DFT results

| Formula | Space group | Case | Theory | Remark | Result |
|---|---|---|---|---|---|
| trigonal SrLaZn2Si2 | P-3m1, no. 164 | (11-20) facet, 10.5 Å thick | DFT (PBEsol) | - | calculated bandgap energy 0.00 eV |
| cubic WRuGe2 | Fm-3m, no. 225 | - | r2SCAN+D3(BJ)-ATM | - | mean atomic volume 14.3 Å³/atom |
| monoclinic InHf5N4 | C2/m, no. 12 | - | DFT (PBEsol) | - | E_f -1.00 eV/atom |
| hexagonal IrCo2 | P-6m2, no. 187 | - | hybrid DFT (HSE06) | not the ground state | D(E) averaged from about 0.2 eV below to about 0.2 eV above EF 0.379 states/eV per atom |
| trigonal Mg3Y3PdGa2 | P31m, no. 157 | neutral Ga-on-Mg antisite defect, periodic cell with 27 atoms | DFT (r2SCAN) | - | D(E) averaged from about 0.4 eV below to about 0.4 eV above EF 0.575 states/eV per atom |
| orthorhombic ordered In0.75Ga0.25P0.75Sb0.25 | Amm2, no. 38 | neutral P-on-Ga antisite defect, periodic cell with 32 atoms | DFT (r2SCAN) | - | calculated energy separation between the highest filled and lowest empty states 0.000 eV |
| tetragonal ordered YIr2Ge1.5Si0.5 | P-4m2, no. 115 | neutral missing Y atom, periodic cell with 40 atoms | mTASK | - | D(E) averaged from about 0.4 eV below to about 0.4 eV above EF 0.428 states/eV per atom |
| monoclinic Bi2STeI2 | Pm, no. 6 | free-standing 2D crystal, number of layers: 1 | HISS+SOC | doubtful | valence band maximum below the vacuum level 6.69 eV |